Simulation summary

Mn<sub>2</sub>VS<sub>3</sub> (Immm); r2SCAN+rVV10; volume 17 Å³/atom